Calculated properties

bixbyite In2O3 in Ia-3, Al on In's site next to Mo on In's site, charge +2, spin 1/2, on the In site with 6 O at a mean 2.18 Å and the In site with 6 O at a mean 2.19 Å, about C1 symmetry, nucleus: In with 6 O at 2.11 to 2.28 Å, 3.38 Å from the atom with the most spin by HSE06 (remark: the isotropic part lacks core polarization) => A_iso(¹¹⁵In) 215 MHz, ¹¹⁵In dipolar hyperfine coupling T (A∥ = A_iso + 2T) 5.26 MHz